With DFT-HSE06, we obtain for interstitial O near the interface of amorphous SiO2 on amorphous InGaZnO4 (model 2) (5.2 Å into the amorphous InGaZnO4 from interface 2, bonded to 1 O at charge +2, bonded to 1 Si + 2 Zn at charge -2) (remark: one site in one model; a metastable level; its depth differs with its charge; this method missed its lab check) a transition level above valence band of amorphous InGaZnO4 (-1/-2) of 1.43 eV, a transition level below conduction band of amorphous InGaZnO4 (-1/-2) of 1.20 eV, a transition level above valence band of amorphous SiO2 (-1/-2) of 2.17 eV and a transition level below conduction band of amorphous SiO2 (-1/-2) of 5.30 eV.